CaGaSn in P6_3/mmc, P = 3 GPa
functional: BEEF-vdW
calculated band gap: 0.00 eV

Mo2WSe6 in C2/m
functional: hybrid DFT (HSE06)
calculated band gap: 0.00 eV